- free-standing Hf0.5Zr0.5O2 slab (parent phase: tetragonal P42/nmc, orientation: (101), cation layers: 5), indexed using lattice parameters 3.6, 3.6 and 5.2 Å, alternating planes of hafnium and zirconium, uptake of 6 H2O per 45 Å² cell on each face: r²SCAN+rVV10 (remark: not checked against measurements; some molecules are loosely bound and turn easily; sensitive to the arrangement of H) deviation of the cation interplanar spacing d_1,2 from its bulk value (planes indexed from the higher-vacuum-level surface) 1.0 %, deviation of the cation interplanar spacing d_2,3 from its bulk value (planes indexed from the higher-vacuum-level surface) 0.5 %, deviation of the cation interplanar spacing d_3,4 from its bulk value (planes indexed from the higher-vacuum-level surface) 0.4 %, deviation of the cation interplanar spacing d_4,5 from its bulk value (planes indexed from the higher-vacuum-level surface) 1.0 %